First-principles data

- cubic Ca3Pt4Al4 (space group I-43m): r2SCAN meta-GGA volume 20.8 A^3/atom